First-principles data

Calculations on a substitutional molybdenum impurity in c-Si (charge 0, spin 1, about Td symmetry, nucleus: Mo with 4 Si at 2.44 to 2.45 Å, part of the defect and with the most spin) with DD-PBE0 on HSE06 geometries yield a net spin on the atom (in its Voronoi cell) of 1.695 electrons.